Calculated properties

## low-density amorphous InGaZnO4 (5.24 g/cm³), O atom (bonded to 2 Ga and 1 Zn at 1.84 to 1.93 Å), defect-free, melt-quenched sample 1
r2SCAN results
remark: such values missed their lab check; a learned potential made the glass
nuclear quadrupole coupling constant C_Q of ¹⁷O: 4.66 MHz
asymmetry parameter of the nuclear quadrupole interaction: 0.70